Computed values

[rev-vdW-DF2] reaction Mo((CH3)3CN)2(N(CH3)2)2* + H* → Mo((CH3)3CN)2(N(CH3)2)* + HN(CH3)2* on Mo(110) (remark: this method missed its lab check; only an estimate, as no saddle converged): Ea relative to separately adsorbed reactants = 1.65 eV
[PBEsol (partly with r2SCAN force constants) + T-matrix and Boltzmann transport] 4H-silicon carbide, I substituting for C, 4H structure, h site of the C sublattice, defect charge +3, 1 × 10^20 defects per cm³, scattering by free carriers omitted (remark: the same calculation in r2SCAN missed its lab check on dopants that give free carriers; the defect's scattering is probably a little low; from a small supercell, whose images affect the defect strongly): average inverse phonon lifetime due to defects at 2 THz = 2.9 ns⁻¹, average inverse phonon lifetime due to defects at 3 THz = 61 ns⁻¹, average inverse phonon lifetime due to defects at 4 THz = 610 ns⁻¹, average inverse phonon lifetime due to defects at 6 THz = 65 ns⁻¹, average inverse phonon lifetime due to defects at 8 THz = 140 ns⁻¹, average inverse phonon lifetime due to defects at 12 THz = 140 ns⁻¹
[rev-vdW-DF2] Ta(HF)(NH)F_ad on N-term. ε-TaN(10-11): q_ads (Bader) = 0.22 e, ΔΦ (after minus before adsorption) at one adsorbate per 1.12 nm² = 0.06 eV, largest harmonic frequency of the adsorbed species = 3423 cm^-1
[rev-vdW-DF2 on r2SCAN+rVV10 geometries] isolated Rh atom on free-standing monolayer 1H-MoS2 with one ring bounded by three vacant S columns (remark: the same calculation in r2SCAN+rVV10 missed its lab check): adsorption energy at the most stable site, relative to the isolated atom (positive = bound) = 6.10 eV, ETS (through-sheet penetration, free atom = 0) = -5.19 eV, energy at the most stable site relative to an adatom on the pristine sheet = -2.81 eV, energy change from an adatom on the pristine sheet to the transition state for crossing the sheet = -1.90 eV
[r2SCAN+rVV10] polar orthorhombic (Pca21) ZrO2 with La on 12.5% of the cation sites and Ta on 12.5% of the cation sites, stress-free, one quasi-random Zr24La4Ta4O64 cell, single domain, axis 1 the long one and 3 along the polarization as counted from fluorite (remark: the polar phase is strongly distorted): clamped-ion component C33 of the elastic tensor = 422 GPa
[HSE06 ΔSCF] SiO2 film on the Si(001) substrate, mean line of the regular Si atoms inside the Si in a stack (remark: one small model of the interface): XPS binding energy of Si 2p with respect to the silicon valence band edge, calibrated to a single experimental line = 99.15 eV
[HSE06 on r2SCAN geometries] amorphous Ga-Zn oxide (Ga:Zn = 1:5), O atom (neighbours Zn at 1.91 Å (which has 3 O), Zn at 2.01 Å (4 O), Zn at 2.05 Å (4 O), Zn at 2.08 Å (4 O); 3.82 Å from the defect) at an O vacancy holding one H (charge 0; as H on metal; the missing O was bonded to 5 Zn; nearest metals Zn at 2.0 Å, Zn at 2.2 Å, Zn at 2.2 Å, Zn at 2.4 Å and Zn at 2.4 Å) (remark: not checked against measurements; a learned potential made the glass; it may ionize in a larger cell; this form is never the stable one in HSE06): ¹⁷O a_iso = -49.7 MHz, smallest-magnitude principal component of the oxygen-17 hyperfine interaction = -39.3 MHz, ¹⁷O hyperfine principal value (intermediate in magnitude) = -39.8 MHz, largest-magnitude principal component of the oxygen-17 hyperfine interaction = -69.9 MHz
[PBEsol ΔSCF on r2SCAN+rVV10 geometries] Si(110) surface with each outermost Si atom capped by one H atom, C atom (in C3H9Si; bonded to 3 H and Si; one of 3 alike) of the adsorbed product of the step Si-H* + SiMe3(NMe2) → Si-SiMe3* + HNMe2, at a coverage of 0.80/nm² (remark: not checked against measurements; the product may have lower forms): C 1s core-level shift relative to C bonded to 3 H and one Si in gas-phase SiMe3(NMe2) = -1.02 eV
[a collision-limit estimate on PBE0-D3(BJ)] gas-phase reaction GaMe2F → GaMe2 + F (remark: not checked against measurements): upper bound on log10(k∞/s⁻¹) at 200 °C = -43.8, upper bound on log10(k∞/s⁻¹) at 300 °C = -33.2, upper bound on log10(k∞/s⁻¹) at 400 °C = -25.8
[HSE06 ΔSCF on r2SCAN+rVV10 geometries] gaseous 1,3-dimethylimidazol-2-ylidene (IMe), C atom (bonded to 2 N), isolated, in vacuum: C 1s ionization potential (IP, relative to vacuum, aligned to one experimental line) = 290.24 eV, carbon 1s core-electron binding energy shift (ΔCEBE) from C bonded to 4 H in gaseous CH4 = -0.60 eV
[DFT-PBEsol] layered hexagonal (held flat) Al0.67Sc0.33N with Ga on 8.33% of the cation sites, clamped to the wurtzite phase's (0001) plane at 0% biaxial strain, one quasi-random Al28Sc16Ga4N48 cell (remark: not checked against measurements): a-axis length = 3.271 Å, cell length c = 4.502 Å
[RPBE//r2SCAN+rVV10] clean InP(110), reaction Hf(NMe2)4 → Hf(NMe2)3* + NMe2* (dissociative adsorption), 1.47 nm² simulation cell (remark: r2SCAN+rVV10 missed its lab check on barriers; a lower path may exist; the saddle may be that of another motion): activation barrier relative to the adsorbed state = 0.74 eV, ETS − E(separated reactants) = 1.24 eV, ΔE‡_rev = -0.01 eV, overall reaction barrier, maximum energy rise from any state to a subsequent state = 1.25 eV
[r2SCAN+rVV10] GaBr3 adsorbate on the clean (111) surface of copper, intact molecule, surface coverage 1.14 nm^-2 (remark: at best metastable, as a reacted form is lower in r2SCAN+rVV10): surface distortion energy = 0.17 eV, molecular deformation energy on adsorption = 1.19 eV, adsorbate-surface interaction energy E_int at the adsorbed geometry = -3.67 eV, non-local van der Waals contribution to the adsorption energy = -0.62 eV, ZPE change on adsorption = 0.00 eV, highest adsorbate harmonic frequency = 246 cm^-1
[r2SCAN with semicore states] low-density amorphous InGaZnO4 (4.75 g/cm³), O atom (bonded to 3 In and 1 Ga at 1.87 to 2.38 Å), sample 4, generated by quenching, no defect introduced (remark: such values missed their lab check; a learned potential made the glass): ¹⁷O C_Q = -2.66 MHz
[scalar-relativistic r2SCAN] isolated neutral He–N diatomic system, lowest state found, a positive value means N is the positive end of the dipole: electric dipole moment μ(r = 0.25 Å) = -1.43 D, electric dipole moment μ(r = 0.3 Å) = -1.68 D, electric dipole moment μ(r = 0.35 Å) = -1.89 D, electric dipole moment μ(r = 0.4 Å) = -2.08 D, electric dipole moment μ(r = 0.45 Å) = -2.23 D, electric dipole moment μ(r = 0.5 Å) = -2.36 D
[LAK ΔSCF on r2SCAN geometries] amorphous oxide of Ga and Zn in the atomic ratio 5:1, Ga atom (neighbours O at 1.88, 1.94, 1.97 and 1.98 Å; H at 1.68 Å; nearest metal Ga at 2.81 Å; 1.68 Å from the defect) at interstitial H (charge -1; as H on metal; nearest metals Ga at 1.7 Å, Ga at 2.0 Å, Ga at 2.5 Å, Zn at 2.9 Å and Ga at 3.1 Å) (remark: not checked against measurements; a learned potential made the glass; usually not the lowest form at this charge; without the cell's charged background, about 0.2 eV higher per unit of positive charge): Ga 2p binding energy relative to the average for gallium in the defect-free film = -0.25 eV